Calculated properties

compound; space group; system; theory; (11-20) out-of-plane strain [%]
rhombohedral NaCl; #160; biaxially strained by -3% in the (11-20) plane; r2SCAN; 4.500